CuCaBaO3 (C2/m) by DFT-r2SCAN -> shortest Cu–O distance 1.93 Å, shortest Ca–O distance 2.38 Å, shortest Ba–O distance 2.55 Å